Computed values

Q: What does transition-state theory on HSE06-D3(BJ)//r2SCAN+rVV10 give for the reaction SiH2Cl2(g) → SiHCl2* + H* (dissociative adsorption; SiHCl2 goes to the Ge atom and H to the Si atom) at neighbouring atoms of two dimers in one row (bare Si and bare Ge) on clean Si(001)-2×1 (2.36 nm² cell) (remark: r2SCAN+rVV10 missed its lab check on barriers; the path was followed in a higher electronic state)?
A: The base-10 logarithm of the per-site rate (s⁻¹, per free site) of barrier crossing from the gas at 1 Torr and 400 °C is 1.9, the base-10 logarithm of the per-site rate (s⁻¹, per free site) of barrier crossing from the gas at 1 Torr and 600 °C is 1.8, the base-10 logarithm of the per-site rate (s⁻¹, per free site) of barrier crossing from the gas at 1 Torr and 800 °C is 1.8, the base-10 logarithm of the per-site rate (s⁻¹, per free site) of barrier crossing from the gas at 1 Torr and 1000 °C is 1.8, the log10 k_ads→TS (k in s⁻¹) at 400 °C is 8.6 and the log10 k_ads→TS (k in s⁻¹) at 600 °C is 9.3.

Q: What does r2SCAN ΔSCF on r2SCAN+rVV10 geometries give for a C atom (bonded to 3 H and O) of intact adsorbed MeOH on clean, distorted cubic TaN(100) surface (coverage 0.65 per nm²) (remark: its lab check passed, but had no case like this; the thin slab distorts; the surface is metastable, as it has a lower form; the slab is probably too thin, so it may be 0.4 eV off)?
A: The C 1s binding energy (referenced to the Fermi level, calibrated to one measured line) is 287.78 eV.

Task: estimate the HSE06 on r2SCAN geometries result for a Ga atom (bonded to 4 O; 3.80 Å from the defect) at interstitial H (charge -1; as H on metal; nearest metals Ga at 1.7 Å, Ga at 1.8 Å, Ga at 2.6 Å, Ga at 3.2 Å and Ga at 3.4 Å) in amorphous Ga2O3 (remark: such values missed their lab check; a learned potential made the glass; usually not the lowest form at this charge).
Answer: nuclear quadrupole coupling constant C_Q of ⁷¹Ga -20.9 MHz

Task: estimate the RPA+rSE@PBEsol//r2SCAN+rVV10 result for H₂S on chlorinated monoclinic HfO₂(1̄11) with 2.3 terminal and 6.9 bridging Cl per nm² (coverage 0.76 per nm², intact) (remark: not checked against measurements).
Answer: adsorption energy (negative if bound) -0.25 eV

Q: What does transition-state theory on r2SCAN+rVV10 give for the reaction Hf(NO3)4 → HfN4O12* (with its ring open) at a full inhibitor layer of acetic acid (bound by AcOH → C2H3O2* + ½ H2; 7.6 per nm²), less one molecule per cell, on bare Ru(0001) (1.57 nm² cell, gas at 10 Pa) (remark: not checked against measurements; from a constrained structure, not a true saddle; the top may be a constrained point on the way into the layer; with estimated vibrations)?
A: The log10 kr (reverse reaction, kr in s⁻¹) at 250 °C is -6.1 and the log10 of the reactive uptake coefficient at 250 °C is -1.7.

Task: estimate the r2SCAN on HSE06 geometries result for a complex of Cu at an interstitial site and a C dopant on an O site in α-quartz silica in P3₂21, No. 154 (charge +1, spin 1, about C1 symmetry, nucleus: Cu with 1 C at 1.90 Å and 3 O at 2.05 to 2.11 Å, part of the defect, 1.9 Å from the atom with the most spin) (remark: not checked against measurements; the ground state is unsure).
Answer: copper-63 quadrupolar coupling constant -40.9 MHz

Task: estimate the BEEF-vdW on rescaled rev-vdW-DF2 geometries result for Mo/Si-terminated tetragonal MoSi₂(110) with one Si atom 2.3 Å below the surface replaced by Ge (remark: the same calculation in rev-vdW-DF2 missed its lab check on pure metals).
Answer: ΔE_sub (Ge from Ge(s), Si to Si(s)) 0.80 eV and energy change on moving the impurity to this site from an equivalent site 4.5 Å below the surface 0.06 eV

Q: What does HSE06 ΔSCF on r2SCAN+rVV10 geometries give for a Si atom (in C2H6Si; bonded to 2 C, and to 2 O of the surface) of the adsorbed product of the step O-H* + O-SiMe2(NMe2)* → (O)2SiMe2* + HNMe2 (earlier: SiMe2(NMe2)2 binds at O-H and loses NMe2 as HNMe2) on hydroxylated α-Al2O3(0001), with 15.3 bridging OH per nm² (coverage 0.73 per nm²) (remark: its lab check passed, but had no case like this; the product may have lower forms)?
A: The Si 2p3/2 binding energy (referenced to the vacuum level of the adsorbate-free surface, calibrated to one measured line) is 105.20 eV.

Q: What does DFT-r2SCAN give for LaCuSn in P6₃/mmc, No. 194 (r2SCAN structure)?
A: The ρλ along the a axis at constant λ is 50.9 ×10⁻¹⁶ Ω m², the resistivity–mean free path product for transport along c, constant-λ approximation is 135 ×10⁻¹⁶ Ω m² and the resistivity × mean free path (constant MFP, based on direction-averaged conductivity) is 64.3 ×10⁻¹⁶ Ω m².

Q: What does optB88-vdW//rev-vdW-DF2 give for Rh(CH₂CHCH₂)₃ adsorbed on O-precovered Rh(111) with 10.2 O atoms per nm² (1.57 nm² cell) (remark: the same calculation in rev-vdW-DF2 missed its lab check on clean surfaces)?
A: The adsorption energy E_ads (negative = bound) is -1.46 eV.

Q: What does DFT-r2SCAN give for interstitial H in a non-crystalline In-Ga-Zn mixed oxide (In:Ga:Zn = 1:3:6 by moles of metal) (charge -1, with H bonded to Zn at 1.69 Å, Zn at 1.70 Å, and 2.54 Å from the nearest O) (remark: a learned potential made the glass; this method's wavenumbers just missed their lab check)?
A: The wavenumber of the stiffest harmonic H mode is 1494 1/cm and the net Bader charge of H is -0.45 e.

Task: estimate the harmonic transition-state theory on RPBE//rev-vdW-DF2 result for the reaction Mo(CH2CHCH2)Cp(CO)2* + O* → Mo(cyclo[CCHCHCHCH])(CH2CHCH2)(CO)2* + OH* on Mo(111) (remark: a lower minimum lies just before the saddle).
Answer: lg(kf/s⁻¹) at 200 °C, site-normalised, unit coverages 11.8, lg(kf/s⁻¹) at 300 °C, site-normalised, unit coverages 12.0 and lg(kf/s⁻¹) at 400 °C, site-normalised, unit coverages 12.2